At the RPBE level, tantalum(III) nitride in #187 (WC prototype, tensile loading in the [0001] direction at fixed hydrostatic pressure P = 8 GPa, other stresses relaxed, stress and strain referenced to equilibrium at P) (remark: past the first instability in r2SCAN) shows a Cauchy stress at 32.5% tensile strain of 115.6 GPa, a Cauchy stress at 35% tensile strain of 113.9 GPa and a Cauchy stress at 37.5% tensile strain of 111.0 GPa.

According to B2GP-PLYP-D3(BJ)//ωB97X-D3(BJ), the gas-phase dissociation Si(OMe)2(OtBu) → Si(OMe)2 + OtBu (remark: not checked against measurements) has a BDE(0 K) of 2.96 eV.

According to r2SCAN with HSE06 band edges, interstitial K in ZrO2 in P42/nmc (remark: a lower state may be missing; the carriers may be the host's own; such peaks were too low in GaN) has a PL band maximum ħω_max for radiative capture of a VBM hole in charge state 0 of 4.41 eV.

According to r2SCAN+rVV10, a parallel bilayer of WS2 in AbA BcB stacking (at +4% biaxial strain, sites lettered from the bottom, anions in capitals) (remark: not checked against measurements) has a net electron gain of the top layer from the bottom layer of 2.10 ×10¹² cm⁻².

At the PBEsol ΔSCF on r2SCAN+rVV10 geometries level, a C atom (bonded to O and 2 C, and to Ir of the surface; C-O 1.41 Å, C-C 1.44 to 1.50 Å, C-surface Ir 2.17 Å) of intact adsorbed acetylacetone (enol) on bare Ir(111) surface (adsorbed at a surface density of 0.98 × 10¹⁴ per cm²) (remark: not checked against measurements) shows a core-level C 1s binding-energy shift (relative to C bonded to O and 2 C in gaseous Hacac, 1.31, 1.38 and 1.49 Å from its heavy neighbours, after adding the adsorbate-free surface's work function) of -1.33 eV.

At the harmonic transition-state theory on optB88-vdW//rev-vdW-DF2 level, the surface reaction CH3OH(ads) + F(ads) → CH3O(ads) + HF(ads) on Mo(110) bearing 7.1 preadsorbed F per nm² (supercell area of 1.12 nm²) (remark: the same calculation in rev-vdW-DF2 missed its lab check on clean surfaces' barriers; the layer rearranges into a higher form than its reference, and a lower one may exist) shows a log10 of the forward rate constant in site⁻¹ s⁻¹ at 200 °C and unit coverages of 10.0, a log10 of the forward rate constant in site⁻¹ s⁻¹ at 300 °C and unit coverages of 10.8 and a log10 of the forward rate constant in site⁻¹ s⁻¹ at 400 °C and unit coverages of 11.4.

At the optB88-vdW//rev-vdW-DF2 level, PtF5 adsorbed on Pt(111) (remark: the same calculation in rev-vdW-DF2 missed its lab check on binding energies) shows a Gibbs adsorption energy within the harmonic approximation at 200 °C and 10 Pa of -2.28 eV, a Gibbs adsorption energy within the harmonic approximation at 300 °C and 10 Pa of -2.00 eV and a Gibbs adsorption energy within the harmonic approximation at 400 °C and 10 Pa of -1.72 eV.

At the DFT-r2SCAN level, an H atom (neighbours In at 1.84 Å (which has 3 O), In at 1.96 Å (5 O); nearest O at 2.65 and 2.68 Å) at an O vacancy holding two H (charge +2; as one H on metal and a hydroxyl; the missing O was bonded to 2 In and 1 Zn; nearest metals In at 2.1 Å, Zn at 2.1 Å, In at 2.2 Å, Ga at 2.9 Å and Zn at 3.4 Å) in amorphous InGaZnO4 (cooled at 3 K/ps) (remark: such values missed their lab check, which had only other elements; a learned potential made the glass) shows a C_Q (e²qQ/h) of ²H of 0.060 MHz and a ηQ of 0.23.

According to r2SCAN+rVV10//rev-vdW-DF2, HCO surface species on a CoSi2(111) slab with silicon termination (remark: the same calculation in rev-vdW-DF2 missed its lab check) has a formation energy relative to CH4(g), H2O(g) and H2(g) of 1.49 eV.

According to DFT-r2SCAN, an O vacancy with added N near the interface of amorphous Al2O3 on amorphous InGaZnO4 (2.5 Å into the amorphous InGaZnO4 from interface 2) (remark: one site in one model; includes a wider rearrangement of the stack; not checked against measurements) has a nitrogen binding energy (positive when bound, relative to the free atom) for EF at the bottom of the conduction band of amorphous InGaZnO4 of 5.03 eV.

At the B2GP-PLYP-D3(BJ)//ωB97X-D3(BJ) level, the gas-phase dissociation CH3C≡CH → CH2C≡CH + H (parent molecule: propyne) (remark: not checked against measurements) shows a BDE(0 K) of 3.82 eV.

According to HSE06 on r2SCAN geometries, a Zn atom (bonded to 4 O at 1.93 to 2.22 Å) in amorphous ternary oxide containing gallium and zinc in a mole ratio of 1 to 5 (pristine structure from quench run 2) (remark: such values missed their lab check; a learned potential made the glass) has a nuclear quadrupole coupling constant C_Q of ⁶⁷Zn of 25.2 MHz.

At the ωB97M-V//ωB97X-D3(BJ) level, the gas-phase dissociative electron attachment e⁻ + GaCl3(PMe3) → GaCl2(PMe3)⁻ + Cl (remark: not checked against measurements) shows a reaction threshold energy from thermochemistry at 0 K of 2.23 eV.

At the RPA@r2SCAN on r2SCAN+rVV10 geometries level, the (10-10)-plane 180° domain wall of wz-AgI (zigzag inversion domain boundary IDB*) (remark: not checked against measurements; a lower form on the path isn't counted; in a short cell, with convergence untested) shows a domain-wall motion barrier per unit wall area of 69.0 mJ/m².

According to RPBE//rev-vdW-DF2, the H dissociation step SiH3N(C(CH3)(NCH(CH3)2))(CH(CH3)2)(ad) → SiH2N(C(CH3)(NCH(CH3)2))(CH(CH3)2)(ad) + H(ad) on the Co/Si-terminated CoSi(100) slab (remark: not checked against measurements) has a reaction energy at infinite separation of the adsorbed species of -0.20 eV.

At the DFT-r2SCAN level, Mn substituting for Si at the coincidence interface of C54 TiSi2(001) with Si-terminated 3C-SiC(111) (most stable site, one solute atom per 0.59 nm², matched at 3:7 surface cells, rotated by 10.7°, SiC strained by 1.6% and 1%, with a the shortest axis and c the longest) (remark: an idealized interface, with no sites tried inside the SiC) shows a smallest Mn-Si spacing around the Mn solute of 2.32 Å, a smallest Mn-Ti spacing around the Mn solute of 2.50 Å, a Bader charge of solute Mn of 0.02 e, an atomic magnetic moment of the Mn solute, Hirshfeld partitioning of 1.84 Bohr magnetons and a manganese solute atomic volume from Voronoi analysis of 13.8 Å³.